When In_5 on clean α-Al2O3(0001) (lowest flat-lying form) is calculated with r²SCAN+rVV10 (remark: the flat form isn't level), the minimum In–In distance within the cluster is 2.82 Å, the shortest distance to a surface O atom is 2.39 Å, the cluster charge by Bader (QTAIM) partitioning is 0.57 e, the cluster net spin magnetic moment from Hirshfeld analysis is 0.9 μB and the adhesion energy from a single-point free-cluster reference at the supported geometry (positive if bound) is 5.70 eV.